[r2SCAN+rVV10] Br-doped 2H-MoSe₂ (P63/mmc) with 1.56% of Se sites substituted (5.0×10²⁰ cm⁻³), bulk layered crystal, periodic array of neutral dopants, at the undoped r2SCAN+rVV10 lattice, site symmetry 3m (remark: not checked against measurements): mean radius R1 of the first coordination shell of Br = 2.619 Å, displacement of the Br atom from its ideal lattice site = 0.10 Å, average bond length of the replaced host atom before doping = 2.530 Å